[scalar-relativistic PBE0] isolated neutral Li–Nb atom pair, b = 0 trajectory on the lowest electronic state found, as a function of relative translational energy (remark: not checked against measurements): minimum internuclear distance at a collision energy of 1 eV = 1.783 angstrom, minimum internuclear distance at a collision energy of 3 eV = 1.572 angstrom, minimum internuclear distance at a collision energy of 10 eV = 1.240 angstrom, minimum internuclear distance at a collision energy of 30 eV = 0.983 angstrom, minimum internuclear distance at a collision energy of 100 eV = 0.713 angstrom, minimum internuclear distance at a collision energy of 300 eV = 0.501 angstrom
[scalar-relativistic r2SCAN] isolated neutral Ge–Au atom pair, b = 0 trajectory on the lowest electronic state found, as a function of relative translational energy (remark: not checked against measurements): minimum internuclear distance at a collision energy of 1 eV = 1.801 angstrom, minimum internuclear distance at a collision energy of 3 eV = 1.731 angstrom, minimum internuclear distance at a collision energy of 10 eV = 1.587 angstrom, minimum internuclear distance at a collision energy of 30 eV = 1.395 angstrom, minimum internuclear distance at a collision energy of 100 eV = 1.151 angstrom, minimum internuclear distance at a collision energy of 300 eV = 0.917 angstrom